First-principles data

BaMnMoO6 (barium manganese molybdenum oxide) (space group P312)
functional: r²SCAN+U
ab-plane effective electron mass: 2.5 m_e

Cu6Hg3As4S12 (space group R3)
functional: DFT (r2SCAN)
ab-plane effective electron mass: 0.17 m_e
electron effective mass along c: 0.18 m_e

Sr2CmRuO6 (space group P21/c)
functional: DFT (r2SCAN)
me* along b: 0.46 m_e
conduction-band effective mass at 13° from the a axis: 0.52 m_e
effective mass of electrons at an angle of 13° to the normal of the ab plane: 0.68 m_e

Tl4As2O7 (space group P-3m1)
functional: DFT (r2SCAN)
ab-plane effective electron mass: 0.44 m_e
electron effective mass along c: 0.53 m_e

In2NpCl4F2 (space group C2/m)
functional: r²SCAN+rVV10
me* along b: 13 m_e
conduction-band effective mass at 11° from the a axis: 25 m_e

Sr2P4O12·6H2O (space group P-1)
functional: DFT (r2SCAN)
me* at 23° from the (010) plane normal: 0.51 m_e
electron m* at 13° relative to [01−1]: 0.52 m_e
conduction-band effective mass at 15° from the a axis: 0.53 m_e

ZnMnCr2F8 (zinc manganese chromium fluoride) (space group C2/m)
functional: r²SCAN+U
electron m* at 19° relative to [10−1]: 0.56 m_e
me* along b: 0.58 m_e
electron m* at 18° relative to [101]: 0.62 m_e

PdS2 (palladium sulfide) (space group C2/m)
functional: r²SCAN+rVV10
me* along b: 0.34 m_e
effective electron mass at 5° to the c direction: 0.36 m_e
me* at 5° from the (100) plane normal: 1.6 m_e

Y3InSe6 (yttrium indium selenide) (space group Cmc21)
functional: r²SCAN+rVV10
electron effective mass along c: 0.48 m_e
me* along b: 0.84 m_e
electron mass parallel to the a-axis: 2.2 m_e

Pu2Ti2O7 (plutonium titanium oxide) (space group C2/m)
functional: DFT (r2SCAN)
electron m* at 10° relative to [101]: 3.9 m_e
me* along b: 6.7 m_e
electron m* at 8° relative to [10−1]: 22 m_e

Y-211 (BaY2CuO5)
functional: DFT (r2SCAN)
me* along b: 9.8 m_e
electron mass parallel to the a-axis: 18 m_e

La2Mo2O9 (lanthanum molybdenum oxide) (space group P1)
functional: DFT (r2SCAN)
effective electron mass at 9° to the c direction: 2.6 m_e
conduction-band effective mass at 9° from the a axis: 7.0 m_e

YSeF (space group P4/nmm)
functional: DFT (r2SCAN)
ab-plane effective electron mass: 0.31 m_e
electron effective mass along c: 1.1 m_e

AgTeAt (space group C2/m)
functional: r²SCAN+rVV10
effective electron mass at 6° to the c direction: 3.4 m_e
me* perpendicular to that axis: 0.11 m_e

CaNb2O6 (calcium niobium oxide) (space group P-31m)
functional: DFT (r2SCAN)
ab-plane effective electron mass: 6.0 m_e
electron effective mass along c: 6.9 m_e

K2ReBr6 (potassium rhenium bromide) (space group C2/m)
functional: r²SCAN+rVV10
me* along b: 0.97 m_e
electron effective mass along c: 1.4 m_e

BaSr3Zr4Se12 (barium strontium zirconium selenide) (space group Pm)
functional: r²SCAN+rVV10
me* along b: 0.33 m_e
conduction-band effective mass at 6° from the a axis: 0.94 m_e
effective mass of electrons at an angle of 6° to the normal of the ab plane: 1.6 m_e

NaNb2O4(AsO4) (space group P21/c)
functional: DFT (r2SCAN)
conduction-band effective mass at 19° from the a axis: 2.7 m_e
effective mass of electrons at an angle of 19° to the normal of the ab plane: 6.9 m_e
me* along b: 16 m_e

Ge3As2P (space group C2/m)
functional: r²SCAN+rVV10
effective mass of electrons at an angle of 15° to the normal of the ab plane: 0.29 m_e
me* along b: 0.37 m_e
conduction-band effective mass at 15° from the a axis: 0.70 m_e

KP2HS6 (space group C2/c)
functional: r²SCAN+rVV10
effective electron mass at 5° to the c direction: 0.57 m_e
me* at 5° from the (100) plane normal: 0.80 m_e
me* along b: 1.9 m_e

K2Sr3Mn2(P2O7)3 (space group P21)
functional: r²SCAN+U
effective electron mass at 11° to the c direction: 0.57 m_e
me* perpendicular to that axis: 0.56 m_e

Mg2ZnAs2 (magnesium zinc arsenide) (space group Ibam)
functional: DFT (r2SCAN)
electron effective mass along c: 0.21 m_e
electron mass parallel to the a-axis: 0.26 m_e
me* along b: 0.41 m_e

Cs2PbV3F12 (cesium lead vanadium fluoride) (space group C2/m)
functional: r²SCAN+U
effective mass of electrons at an angle of 17° to the normal of the ab plane: 3.0 m_e
me* along b: 9.7 m_e

C11H9Cl2N3O4 (space group P-1)
functional: r²SCAN+rVV10
electron mass parallel to the a-axis: 0.88 m_e

Rb2LaCeS4 (rubidium lanthanum cerium sulfide) (space group P2/m)
functional: r²SCAN+rVV10
effective mass of electrons at an angle of 3° to the normal of the ab plane: 2.0 m_e
me* along b: 2.3 m_e
conduction-band effective mass at 3° from the a axis: 3.2 m_e

BaSrPuN3 (barium strontium plutonium nitride) (space group C2/c)
functional: DFT (r2SCAN)
electron m* at 15° relative to [101]: 1.5 m_e
electron m* at 14° relative to [10−1]: 4.5 m_e
me* along b: 5.5 m_e

Cu3TaTe2Se2 (space group Cmm2)
functional: r²SCAN+rVV10
electron mass parallel to the a-axis: 0.69 m_e
me* along b: 1.0 m_e
electron effective mass along c: 1.8 m_e

CmIO5 (space group C2/c)
functional: DFT (r2SCAN)
effective mass of electrons normal to the (100) plane: 0.35 m_e
me* along b: 0.56 m_e
electron effective mass along c: 0.84 m_e

tremolite (Ca2Mg5Si8O22(OH)2)
functional: DFT (r2SCAN)
effective mass of electrons at an angle of 3° to the normal of the ab plane: 0.46 m_e
me* along b: 0.49 m_e
conduction-band effective mass at 3° from the a axis: 0.53 m_e

C15H20Cl2N2Ru (space group P-1)
functional: r²SCAN+rVV10
me* at 6° from the (100) plane normal: 2.2 m_e
effective electron mass along a direction 6° from [010]: 8.8 m_e

AuAlS2 (gold aluminum sulfide) (space group Pccm)
functional: r²SCAN+rVV10
electron effective mass along c: 0.27 m_e
me* along b: 0.33 m_e
electron mass parallel to the a-axis: 1.1 m_e

NaLi2AsI6 (space group R3)
functional: r²SCAN+rVV10
ab-plane effective electron mass: 4.7 m_e
electron effective mass along c: 2.2 m_e